formula  space group  case  method  remark  result
AlIn$_3$N$_5$Y  No. 160  -  hybrid DFT (HSE06)  -  average electron effective mass 0.16 m_0
Fe$_3$InMg$_2$  No. 166  -  MS-PBEl  -  cell volume per atom 16 Å³/atom
Mo$_3$S$_7$SeW  No. 156  -  PBEsol+DMFT  -  maximum PM-phase persistent d-shell moment 0.073 Bohr magnetons; instantaneous d-shell moment (maximum over sites) 1.735 Bohr magnetons
Al$_3$Ga$_4$P$_3$Sb$_4$  No. 160  under biaxial strain of -0.8% in the (0001) plane  DFT (r2SCAN)  -  perpendicular strain ε$_⊥$ along the (0001) normal 0.377 %
MnHg3S2Te2  R-3m  -  PET-OMat-S (machine-learned potential)  without LO-TO splitting  highest optical phonon frequency at Γ 191 cm-1
Co$_4$CrGa$_3$  No. 123  under 12 GPa  DFT (PBEsol)  -  electronic density of states near the Fermi level (within about 0.2 eV) 0.647 states/eV per atom; spin polarisation of the electronic states near the Fermi level 62.89 %; maximum local spin moment 1.455 Bohr magnetons; magneto-crystalline anisotropy energy per atom (positive values indicate an easy axis) 0.036 meV/atom; MAE density (easy axis if positive) 0.536 MJ/m³; μ$_{orb}$ of the most magnetic element 0.003 Bohr magnetons
CsKPH5  Cm  -  DD-RSH-CAM  -  calculated min. direct gap 4.676 eV
CoCr$_2$Rh$_4$V  No. 139  under 3 GPa  SOGGA11  -  electronic density of states near the Fermi level (within about 0.2 eV) 1.178 states/eV per atom; spin polarisation of the electronic states near the Fermi level 28.62 %; maximum local spin moment 0.934 Bohr magnetons
AgCuPS4  I-4  -  mBEEF  doubtful: it includes the strain energy of another functional's geometry  ΔH$_f$ -0.2 eV per atom
L12 Ag$_3$In  -  -  PET-OMAD-S (machine-learned potential)  -  polycrystalline longitudinal sound velocity 3.448 km/s; isotropic aggregate V$_S$ 1.431 km/s; Debye temperature from elastic wave velocities 184.8 K
B$_2$O$_6$PbZr  No. 148  -  RPA@r²SCAN  -  ΔH$_f$ -2.7 eV per atom
HfPtSe$_6$Sn  No. 146  -  PET-OMat-S+D3(BJ) (machine-learned potential)  doubtful: it relaxed to a cell whose proportions differ from the given one's by over 8%  lowest q = 0 optical phonon frequency ν$_{opt}$ (minus sign if imaginary) 33.53 cm-1